| compound | symmetry | method | remark | ΔE$_{mix}$ vs. Cm HfSn$_{2}$S$_{2}$Se$_{4}$ and Cm HfSn$_{2}$S$_{2}$Te$_{4}$ [meV per atom] |
|---|---|---|---|---|
| HfSn$_{2}$S$_{2}$Te$_{3}$Se | Cm, #8 | DFT-LDA | doubtful: it includes the strain energy of another functional's geometry | -6.736 |